DFT results

At the SevenNet-0 (machine-learned potential) level, MgY$_{2}$Ge$_{2}$ (P4/mbm) shows a volume of 23 Å³/atom.